HSEsol gives a two-dimensional structure of orthorhombic Zr$_2$SSe$_3$ [Pmn2$_1$, orthorhombic] (layer count 4) (remark: doubtful) an electron affinity of 5.12 eV.

HSE06+D3(BJ) gives a two-dimensional structure of monoclinic ZrSeTe [P2$_1$/m, monoclinic] (1-layer slab) an electron affinity of 4.89 eV.

r²SCAN predicts that the (11-20) facet of rhombohedral lanthanum ruthenium aluminum oxide La$_2$RuAlO$_6$ [R-3, rhombohedral] (11.1 Å thick film) has an electron affinity of 3.98 eV.

r²SCAN gives a film, in (111) orientation, of francium platinum iodide Fr$_2$PtI$_6$ (with a thickness of about 13 Å, orientation given in the ordered crystal's own axes) an electron affinity of 4.63 eV.

r²SCAN gives the (100) surface of Fr2SnI4 [I4/mmm] (15.3 Å film) an electron affinity of 3.35 eV.

rMS-RPBEl predicts that the (010) facet of monoclinic rubidium strontium tin selenide Rb$_2$SrSn$_2$Se$_4$ [C2/m, monoclinic] (8.4 Å thick film) has an electron affinity of 2.43 eV.

optB86b-vdW gives a sheet of SbAsTe3 [C2/m] (2 layers) an electron affinity of 4.42 eV.

LDA gives the (010) facet of monoclinic yttrium molybdenum nitride YMoN$_3$ [P2$_1$/m, monoclinic] (5.4 Å thick film) an electron affinity of 3.20 eV.

HSEsol gives the (10-10) facet of trigonal rubidium iron molybdate [P-3, trigonal] (14.8 Å thick film) (remark: not the ground state) an electron affinity of 4.09 eV.

r2SCAN+D3(BJ)-ATM predicts that the (11-20) surface of KLaS2 [R-3m] (4.2 Å film) has an electron affinity of 1.50 eV.

r²SCAN predicts that the (001) facet of monoclinic indium gallium telluride InGaTe$_3$ [P2$_1$/c, monoclinic] (11.0 Å thick film) has an electron affinity of 4.24 eV.

HISS gives the (110) facet of tetragonal magnesium sulfate [I4$_1$/amd, tetragonal] (9.3 Å thick film) an electron affinity of 1.85 eV.

PBEsol+D3(BJ) gives the (010) surface of NaCdAs [Pnma] (8.9 Å film) an electron affinity of 3.76 eV.

HSE06 gives the (010) facet of orthorhombic tellurium [P2$_1$2$_1$2$_1$, orthorhombic] (8.5 Å thick film) an electron affinity of 4.15 eV. In the lab, Te (P3121) shows an electron affinity of 4.6 eV.

PBEsol+D3(BJ) gives the (110) facet of tetragonal beryllium mercury sulfide BeHgS$_2$ [I-42d, tetragonal] (5.8 Å thick film) an electron affinity of 4.02 eV.

HISS gives the (110) facet of orthorhombic Tl$_2$Cu$_2$GeTe$_4$ [Fmm2, orthorhombic] (4.1 Å thick film) an electron affinity of 4.33 eV.